First-principles data

We ran AFQMC on indium(I) bromide (Fm-3m) and found that its cohesive energy is 2.751 eV atom⁻¹.
We ran AFQMC on delafossite CuGaO2 (R-3m) and found that its cohesive energy is 4.597 eV atom⁻¹.
We ran AFQMC on AgGaSeS (Pmm2) (1 + 1 superlattice) and found that its cohesive energy is 3.414 eV atom⁻¹.
When CsSbS2 (R3m) is calculated with AFQMC, the cohesive energy is 3.153 eV atom⁻¹.